DFT results

According to r²SCAN, a V_C⁰ center (next to 6 Ta) in Ta₂ZrC₃ (No. 164) (vs. pure elements, 24 atoms/cell) (remark: doubtful: it includes the strain energy of another functional's geometry) has a defect formation enthalpy ΔHf of 0.86 eV.
At the PBE level, a V_Al⁰ center in Al₂Zr₅C₃ (No. 166) (vs. pure elements, 30 atoms/cell) (remark: doubtful: it includes the strain energy of another functional's geometry) shows a defect formation enthalpy ΔHf of 2.47 eV.
According to PBEsol, a neutral P vacancy (site 1 of 2) in Ti5CP4 (C2/m) (30-atom cell, from the pure elements) has a defect formation enthalpy ΔHf of 1.74 eV.
According to MACE-MPA-0 (machine-learned potential), a neutral N vacancy (next to 1 Ge and 2 Si) in GeSi5N8 (I-4) (28-atom cell, from the pure elements) has a defect formation enthalpy ΔHf of 3.29 eV.
According to LDA, a Liᵢ⁰ center in α-stannous sulfide (No. 62) (supercell of 32 atoms, under sulfur-rich conditions) (remark: doubtful: it includes the strain energy of another functional's geometry) has a defect formation enthalpy ΔHf of -0.65 eV.
According to PBE, a V_Se⁰ center (site 2 of 3) in Zn₂SSe (No. 156) (vs. pure elements, 36 atoms/cell) has a defect formation enthalpy ΔHf of 3.30 eV.
At the PBEsol level, a neutral Mo vacancy (site 2 of 2) in delta-MoN (P63mc) (32-atom cell, N-rich) shows a defect formation enthalpy ΔHf of 0.20 eV.
At the PBE+D3(BJ) level, a neutral Te vacancy in InGaSeTe (R3m) (under +1% of biaxial strain in the (0001) plane (on the ordered crystal's own axes), 28-atom cell, from the pure elements) shows a defect formation enthalpy ΔHf of 1.05 eV.